Simulation summary

Calculations on mobile holes (h⁺) in beta-V₂O₅ with r²SCAN+SOC yield a thermopower at 600 K for a doping level of 1e+18 cm⁻³ of 812 μV/K, a thermopower at 600 K for a doping level of 1e+19 cm⁻³ of 614 μV/K, a thermopower at 600 K for a doping level of 1e+20 cm⁻³ of 416 μV/K and a thermopower at 600 K for a doping level of 1e+21 cm⁻³ of 225 μV/K.

With HSE06+SOC, we obtain for mobile holes (h⁺) in LiBeP (#129) a thermopower at 600 K for a doping level of 1e+18 cm⁻³ of 642 μV/K, a thermopower at 600 K for a doping level of 1e+19 cm⁻³ of 444 μV/K, a thermopower at 600 K for a doping level of 1e+20 cm⁻³ of 248 μV/K and a thermopower at 600 K for a doping level of 1e+21 cm⁻³ of 83 μV/K.

With r²SCAN+SOC, we obtain for mobile holes (h⁺) in antiperovskite Y₃InC (remark: The undoped crystal's own electrons and holes change the coefficient by 10 μV/K or more up to 10²⁰ per cm³ at 300 K, up to 10²⁰ at 600 K and up to 10²¹ at 900 K, and the second set's often at heavier doping and lower temperature too. Those values, of which some even have their sign reversed, hang on the overlap, and on giving electrons and holes the same relaxation time. r2SCAN can close a real gap. HSE06 gives these bands no gap) a thermopower at 600 K for a doping level of 1e+18 cm⁻³ of -30 μV/K, a thermopower at 600 K for a doping level of 1e+19 cm⁻³ of -27 μV/K, a thermopower at 600 K for a doping level of 1e+20 cm⁻³ of 7 μV/K and a thermopower at 600 K for a doping level of 1e+21 cm⁻³ of 92 μV/K.

Calculations on conduction-band electrons in BaTa₂N₄ (#9) with HSE06+SOC yield a thermopower at 600 K for a doping level of 1e+18 cm⁻³ of -737 μV/K, a thermopower at 600 K for a doping level of 1e+19 cm⁻³ of -538 μV/K, a thermopower at 600 K for a doping level of 1e+20 cm⁻³ of -342 μV/K and a thermopower at 600 K for a doping level of 1e+21 cm⁻³ of -158 μV/K.

Calculations on mobile holes (h⁺) in Rb₂CuTaS₄ (#70) with r²SCAN+SOC yield a thermopower at 600 K for a doping level of 1e+18 cm⁻³ of 785 μV/K, a thermopower at 600 K for a doping level of 1e+19 cm⁻³ of 586 μV/K, a thermopower at 600 K for a doping level of 1e+20 cm⁻³ of 388 μV/K and a thermopower at 600 K for a doping level of 1e+21 cm⁻³ of 191 μV/K.

With r²SCAN+SOC, we obtain for conduction-band electrons in AgTaS₃ (#63) (remark: The undoped crystal's own electrons and holes change the coefficient by 10 μV/K or more up to 10¹⁹ per cm³ at 300 K, up to 10²⁰ at 600 K and up to 10²⁰ at 900 K, and the second set's often at heavier doping and lower temperature too. Those values, of which some even have their sign reversed, hang on the gap, and on giving electrons and holes the same relaxation time. r2SCAN usually makes a gap too narrow. HSE06 gives these bands a gap of 0.41 eV) a thermopower at 600 K for a doping level of 1e+18 cm⁻³ of 25 μV/K, a thermopower at 600 K for a doping level of 1e+19 cm⁻³ of -10 μV/K, a thermopower at 600 K for a doping level of 1e+20 cm⁻³ of -117 μV/K and a thermopower at 600 K for a doping level of 1e+21 cm⁻³ of -54 μV/K.

Calculations on mobile holes (h⁺) in LuGaO₃ (#185) with r²SCAN+SOC (remark: The holes are so heavy that they may hop rather than move in bands, which the calculation assumes) yield a thermopower at 600 K for a doping level of 1e+18 cm⁻³ of 808 μV/K, a thermopower at 600 K for a doping level of 1e+19 cm⁻³ of 610 μV/K, a thermopower at 600 K for a doping level of 1e+20 cm⁻³ of 412 μV/K and a thermopower at 600 K for a doping level of 1e+21 cm⁻³ of 217 μV/K.

With r²SCAN+SOC, we obtain for mobile holes (h⁺) in Ba₂Sr₂P₂O (#139) (remark: The undoped crystal's own electrons and holes change the coefficient by 10 μV/K or more up to 10¹⁸ per cm³ at 900 K, and the second set's often at heavier doping and lower temperature too. Those values hang on the gap, and on giving electrons and holes the same relaxation time. r2SCAN usually makes a gap too narrow. HSE06 gives these bands a gap of 1.19 eV) a thermopower at 600 K for a doping level of 1e+18 cm⁻³ of 577 μV/K, a thermopower at 600 K for a doping level of 1e+19 cm⁻³ of 383 μV/K, a thermopower at 600 K for a doping level of 1e+20 cm⁻³ of 212 μV/K and a thermopower at 600 K for a doping level of 1e+21 cm⁻³ of 110 μV/K.

With r²SCAN+SOC, we obtain for conduction-band electrons in Sr₄LaO(BO₃)₃ (#8) a thermopower at 600 K for a doping level of 1e+18 cm⁻³ of -521 μV/K, a thermopower at 600 K for a doping level of 1e+19 cm⁻³ of -325 μV/K, a thermopower at 600 K for a doping level of 1e+20 cm⁻³ of -147 μV/K and a thermopower at 600 K for a doping level of 1e+21 cm⁻³ of -40 μV/K.

With HSE06+SOC, we obtain for mobile holes (h⁺) in Cu₂WO₄ (#2) (remark: The holes are so heavy that they may hop rather than move in bands, which the calculation assumes) a thermopower at 600 K for a doping level of 1e+18 cm⁻³ of 760 μV/K, a thermopower at 600 K for a doping level of 1e+19 cm⁻³ of 562 μV/K, a thermopower at 600 K for a doping level of 1e+20 cm⁻³ of 363 μV/K and a thermopower at 600 K for a doping level of 1e+21 cm⁻³ of 158 μV/K.

Calculations on conduction-band electrons in MoO₃ (#33) with r²SCAN+SOC yield a thermopower at 600 K for a doping level of 1e+18 cm⁻³ of -685 μV/K, a thermopower at 600 K for a doping level of 1e+19 cm⁻³ of -487 μV/K, a thermopower at 600 K for a doping level of 1e+20 cm⁻³ of -295 μV/K and a thermopower at 600 K for a doping level of 1e+21 cm⁻³ of -119 μV/K.

Calculations on conduction-band electrons in CuAlTe₂ (#122) with HSE06+SOC yield a thermopower at 600 K for a doping level of 1e+18 cm⁻³ of -658 μV/K, a thermopower at 600 K for a doping level of 1e+19 cm⁻³ of -461 μV/K, a thermopower at 600 K for a doping level of 1e+20 cm⁻³ of -273 μV/K and a thermopower at 600 K for a doping level of 1e+21 cm⁻³ of -116 μV/K.

Calculations on holes in CuInSe2 (P-4m2) with r²SCAN+SOC (remark: The undoped crystal's own electrons and holes change the coefficient by 10 μV/K or more up to 10¹⁹ per cm³ at 300 K, up to 10²⁰ at 600 K and up to 10²⁰ at 900 K, and the second set's often at heavier doping and lower temperature too. Those values, of which some even have their sign reversed, hang on the gap, and on giving electrons and holes the same relaxation time. r2SCAN usually makes a gap too narrow) yield a thermopower at 600 K for a doping level of 1e+18 cm⁻³ of -55 μV/K, a thermopower at 600 K for a doping level of 1e+19 cm⁻³ of 42 μV/K, a thermopower at 600 K for a doping level of 1e+20 cm⁻³ of 245 μV/K and a thermopower at 600 K for a doping level of 1e+21 cm⁻³ of 116 μV/K.

Calculations on mobile holes (h⁺) in Ag₂InF₅ (#63) with r²SCAN+SOC (remark: The undoped crystal's own electrons and holes change the coefficient by 10 μV/K or more up to 10¹⁸ per cm³ at 900 K, and the second set's often at heavier doping and lower temperature too. Those values hang on the gap, and on giving electrons and holes the same relaxation time. r2SCAN usually makes a gap too narrow. HSE06 gives these bands a gap of 2.94 eV; The holes are so heavy that they may hop rather than move in bands, which the calculation assumes) yield a thermopower at 600 K for a doping level of 1e+18 cm⁻³ of 781 μV/K, a thermopower at 600 K for a doping level of 1e+19 cm⁻³ of 583 μV/K, a thermopower at 600 K for a doping level of 1e+20 cm⁻³ of 384 μV/K and a thermopower at 600 K for a doping level of 1e+21 cm⁻³ of 183 μV/K.

With r²SCAN+SOC, we obtain for conduction-band electrons in CaMg₂N₂ (#164) a thermopower at 600 K for a doping level of 1e+18 cm⁻³ of -508 μV/K, a thermopower at 600 K for a doping level of 1e+19 cm⁻³ of -325 μV/K, a thermopower at 600 K for a doping level of 1e+20 cm⁻³ of -200 μV/K and a thermopower at 600 K for a doping level of 1e+21 cm⁻³ of -89 μV/K.

Calculations on mobile holes (h⁺) in Sr₃Ga₃Ge₂TaO₁₄ (#150) with HSE06+SOC yield a thermopower at 600 K for a doping level of 1e+18 cm⁻³ of 794 μV/K, a thermopower at 600 K for a doping level of 1e+19 cm⁻³ of 595 μV/K, a thermopower at 600 K for a doping level of 1e+20 cm⁻³ of 397 μV/K and a thermopower at 600 K for a doping level of 1e+21 cm⁻³ of 197 μV/K.

Calculations on conduction-band electrons in double perovskite Ba₂LuSbO₆ with r²SCAN+SOC yield a thermopower at 600 K for a doping level of 1e+18 cm⁻³ of -457 μV/K, a thermopower at 600 K for a doping level of 1e+19 cm⁻³ of -263 μV/K and a thermopower at 600 K for a doping level of 1e+20 cm⁻³ of -101 μV/K.

Calculations on mobile holes (h⁺) in ordered In₀.₅Ga₀.₅F₂ (#15) with r²SCAN+SOC yield a thermopower at 600 K for a doping level of 1e+18 cm⁻³ of 639 μV/K, a thermopower at 600 K for a doping level of 1e+19 cm⁻³ of 441 μV/K, a thermopower at 600 K for a doping level of 1e+20 cm⁻³ of 246 μV/K and a thermopower at 600 K for a doping level of 1e+21 cm⁻³ of 71 μV/K.

Calculations on conduction-band electrons in TiS₃ (#11) with r²SCAN+SOC (remark: The undoped crystal's own electrons and holes change the coefficient by 10 μV/K or more up to 10¹⁹ per cm³ at 600 K and up to 10¹⁹ at 900 K, and the second set's often at heavier doping and lower temperature too. Those values, of which some even have their sign reversed, hang on the gap, and on giving electrons and holes the same relaxation time. r2SCAN usually makes a gap too narrow. HSE06 gives these bands a gap of 1.08 eV) yield a thermopower at 600 K for a doping level of 1e+18 cm⁻³ of -199 μV/K, a thermopower at 600 K for a doping level of 1e+19 cm⁻³ of -398 μV/K, a thermopower at 600 K for a doping level of 1e+20 cm⁻³ of -221 μV/K and a thermopower at 600 K for a doping level of 1e+21 cm⁻³ of -80 μV/K.

Calculations on mobile holes (h⁺) in Ba₂BiInO₆ (#225) with HSE06+SOC yield a thermopower at 600 K for a doping level of 1e+18 cm⁻³ of 769 μV/K, a thermopower at 600 K for a doping level of 1e+19 cm⁻³ of 572 μV/K, a thermopower at 600 K for a doping level of 1e+20 cm⁻³ of 376 μV/K and a thermopower at 600 K for a doping level of 1e+21 cm⁻³ of 194 μV/K.

With r²SCAN+SOC, we obtain for holes in NaNdSe2 (R-3m) a thermopower at 600 K for a doping level of 1e+18 cm⁻³ of 659 μV/K, a thermopower at 600 K for a doping level of 1e+19 cm⁻³ of 461 μV/K, a thermopower at 600 K for a doping level of 1e+20 cm⁻³ of 267 μV/K and a thermopower at 600 K for a doping level of 1e+21 cm⁻³ of 97 μV/K.

With HSE06+SOC, we obtain for conduction-band electrons in GaSi₃C₃N (#6) a thermopower at 600 K for a doping level of 1e+18 cm⁻³ of -532 μV/K, a thermopower at 600 K for a doping level of 1e+19 cm⁻³ of -335 μV/K, a thermopower at 600 K for a doping level of 1e+20 cm⁻³ of -154 μV/K and a thermopower at 600 K for a doping level of 1e+21 cm⁻³ of -65 μV/K.

Calculations on conduction-band electrons in Sn₃S₄ (#166) with HSE06+SOC yield a thermopower at 600 K for a doping level of 1e+18 cm⁻³ of 8 μV/K, a thermopower at 600 K for a doping level of 1e+19 cm⁻³ of 7 μV/K, a thermopower at 600 K for a doping level of 1e+20 cm⁻³ of 6 μV/K and a thermopower at 600 K for a doping level of 1e+21 cm⁻³ of -9 μV/K.

Calculations on electrons in SrCa2PN (P4/mmm) with r²SCAN+SOC (remark: The undoped crystal's own electrons and holes change the coefficient by 10 μV/K or more up to 10¹⁸ per cm³ at 900 K, and the second set's often at heavier doping and lower temperature too. Those values hang on the gap, and on giving electrons and holes the same relaxation time. r2SCAN usually makes a gap too narrow. HSE06 gives these bands a gap of 1.17 eV) yield a thermopower at 600 K for a doping level of 1e+18 cm⁻³ of -468 μV/K, a thermopower at 600 K for a doping level of 1e+19 cm⁻³ of -276 μV/K and a thermopower at 600 K for a doping level of 1e+20 cm⁻³ of -119 μV/K.

Calculations on conduction-band electrons in AgCuZrTe₃ (#12) with r²SCAN+SOC (remark: The undoped crystal's own electrons and holes change the coefficient by 10 μV/K or more up to 10¹⁸ per cm³ at 300 K, up to 10¹⁹ at 600 K and up to 10²⁰ at 900 K, and the second set's often at heavier doping and lower temperature too. Those values, of which some even have their sign reversed, hang on the gap, and on giving electrons and holes the same relaxation time. r2SCAN usually makes a gap too narrow. HSE06 gives these bands a gap of 0.54 eV) yield a thermopower at 600 K for a doping level of 1e+18 cm⁻³ of 7 μV/K, a thermopower at 600 K for a doping level of 1e+19 cm⁻³ of -202 μV/K, a thermopower at 600 K for a doping level of 1e+20 cm⁻³ of -233 μV/K and a thermopower at 600 K for a doping level of 1e+21 cm⁻³ of -57 μV/K.

With HSE06+SOC, we obtain for mobile holes (h⁺) in GeP₇ (#14) a thermopower at 600 K for a doping level of 1e+18 cm⁻³ of 535 μV/K, a thermopower at 600 K for a doping level of 1e+19 cm⁻³ of 338 μV/K, a thermopower at 600 K for a doping level of 1e+20 cm⁻³ of 157 μV/K and a thermopower at 600 K for a doping level of 1e+21 cm⁻³ of 41 μV/K.

Calculations on mobile holes (h⁺) in MgCrO₄ (#12) with HSE06+SOC (remark: The holes are so heavy that they may hop rather than move in bands, which the calculation assumes) yield a thermopower at 600 K for a doping level of 1e+18 cm⁻³ of 802 μV/K, a thermopower at 600 K for a doping level of 1e+19 cm⁻³ of 603 μV/K, a thermopower at 600 K for a doping level of 1e+20 cm⁻³ of 405 μV/K and a thermopower at 600 K for a doping level of 1e+21 cm⁻³ of 203 μV/K.

Calculations on conduction-band electrons in CaBi₆V₄O₂₀ (#2) with r²SCAN+SOC (remark: The electrons are so heavy that they may hop rather than move in bands, which the calculation assumes) yield a thermopower at 600 K for a doping level of 1e+18 cm⁻³ of -728 μV/K, a thermopower at 600 K for a doping level of 1e+19 cm⁻³ of -529 μV/K, a thermopower at 600 K for a doping level of 1e+20 cm⁻³ of -330 μV/K and a thermopower at 600 K for a doping level of 1e+21 cm⁻³ of -127 μV/K.

Calculations on electrons in Cu2MgSiTe4 (I-42m) with r²SCAN+SOC (remark: The undoped crystal's own electrons and holes change the coefficient by 10 μV/K or more up to 10¹⁸ per cm³ at 900 K, and the second set's often at heavier doping and lower temperature too. Those values hang on the gap, and on giving electrons and holes the same relaxation time. r2SCAN usually makes a gap too narrow. HSE06 gives these bands a gap of 1.37 eV) yield a thermopower at 600 K for a doping level of 1e+18 cm⁻³ of -552 μV/K, a thermopower at 600 K for a doping level of 1e+19 cm⁻³ of -356 μV/K, a thermopower at 600 K for a doping level of 1e+20 cm⁻³ of -183 μV/K and a thermopower at 600 K for a doping level of 1e+21 cm⁻³ of -89 μV/K.

Calculations on conduction-band electrons in Ca₂PtSnO₆ (#14) with HSE06+SOC yield a thermopower at 600 K for a doping level of 1e+18 cm⁻³ of -685 μV/K, a thermopower at 600 K for a doping level of 1e+19 cm⁻³ of -487 μV/K, a thermopower at 600 K for a doping level of 1e+20 cm⁻³ of -292 μV/K and a thermopower at 600 K for a doping level of 1e+21 cm⁻³ of -117 μV/K.

Calculations on mobile holes (h⁺) in GeAs₂Se₄ (#166) with HSE06+SOC yield a thermopower at 600 K for a doping level of 1e+18 cm⁻³ of 673 μV/K, a thermopower at 600 K for a doping level of 1e+19 cm⁻³ of 480 μV/K, a thermopower at 600 K for a doping level of 1e+20 cm⁻³ of 285 μV/K and a thermopower at 600 K for a doping level of 1e+21 cm⁻³ of 110 μV/K.

Calculations on holes in SrInTaO5 (C2/c) with r²SCAN+SOC yield a thermopower at 600 K for a doping level of 1e+18 cm⁻³ of 762 μV/K, a thermopower at 600 K for a doping level of 1e+19 cm⁻³ of 564 μV/K, a thermopower at 600 K for a doping level of 1e+20 cm⁻³ of 366 μV/K and a thermopower at 600 K for a doping level of 1e+21 cm⁻³ of 171 μV/K.